{"formula": "V_O in a-Ga-Zn-O (Ga:Zn = 2:1)", "case": "mean over sites", "xc": "HSE06 (relaxed in HSE06)", "remark": "a learned potential made the glass; not checked against measurements", "lowest single-hop barrier (charge +2, the vacancy moves) [eV]": 0.81}
{"formula": "Al(C2H5)3Cl adsorbate on the Al/Sc-terminated Al3Sc(111) facet", "xc": "r2SCAN+rVV10//rev-vdW-DF2", "remark": "the same calculation in rev-vdW-DF2 missed its lab check", "formation energy (against Al(s), CH4(g), HCl(g) and H2(g)) [eV]": 2.12}
{"formula": "wurtzite GaN", "sg": "P63mc", "case": "Mn on Ga's site, charge +2, spin 1, about C3v symmetry, nucleus: Ga with 4 N at 1.94 to 1.95 Å, 5.51 Å from the atom with the most spin, mean of 3 alike", "xc": "DD-PBE0 on HSE06 geometries", "quadrupole coupling eQVzz/h of ⁶⁹Ga [MHz]": -2.67, "net spin on the atom (in its Voronoi cell) [electrons]": 0.000}
{"formula": "c-Si", "case": "complex formed by a substitutional Zn atom and a substitutional B atom (ZnSi–BSi), charge 0, spin 1/2, about Cs symmetry, nucleus: Si with 4 Si at 2.36 to 2.37 Å, 3.81 Å from the atom with the most spin, mean of 2 alike, the higher in isotropic coupling's size of 2 such", "xc": "DD-PBE0 on HSE06 geometries", "remark": "the ground state is unsure; probably depends on the cell's size; the isotropic part lacks core polarization", "isotropic ²⁹Si hyperfine coupling a [MHz]": -7.67, "axial ²⁹Si hyperfine coupling b (A∥ = a + 2b) [MHz]": -4.02}